Computed values

## silver aluminum selenide (Pna2_1)
HSE06 results
calculated electronic band gap: 2.43 eV
experimental value: AgAlSe2 (chalcopyrite, I-42d): band gap 2.55 eV

## LaPt2Sn2 (P4/nmm)
PBEsol results
formation energy: -0.91 eV/atom

## MnFe3Se4 (P-42m)
PBEsol results
average volume per atom: 18.8 Å3/atom

## ScCr2AlO6 (R3), uniaxially strained by +1.6% along [0001], zero transverse strain
PBEsol+DMFT results
largest long-lived d-shell local moment in the paramagnetic state: 2.919 μB
highest instantaneous on-site magnetic moment of the d electrons: 3.061 μB

## MgCu7S5Se3 (P3m1), +1.5% (0001) biaxial strain
PET-MAD-S 1.6 (machine-learned potential) results
average volume per atom: 19.1 Å3/atom

## LaGaSn (P6/mmm)
v2-sregTM results
DOS within ~0.2 eV of EF: 0.340 states/eV per atom

## V2Sn2S7Se (P3m1)
rVV10 results
frequency of the lowest Γ-point optical mode (negative values denote imaginary frequencies): -159.3 cm-1

## Nb4W5 (I4/mmm), +3.6% uniaxial strain along [110]
PBEsol results
average volume per atom: 16.6 Å3/atom

## ordered Sn0.5Ge0.5Se (R-3m), +3% uniaxial strain parallel to [11-20]
PBEsol results
E_strained − E_unstrained: 4.674 meV atom⁻¹
uniaxial normal stress (compression negative): 2.141 GPa

## La2CdZnAs2O2 (P-4m2)
PBEsol results
CBM effective mass: 0.24 m0

## Sr2Cu2Al (R-3m), +1.2% (0001) biaxial strain
optB88-vdW results
calculated electronic band gap: 0.00 eV

## RbKCu2C4 (P-4m2), at 6 GPa
MGGAC results
directional harmonic mean hole mass ⟨1/mh*⟩⁻¹: 2.644 m0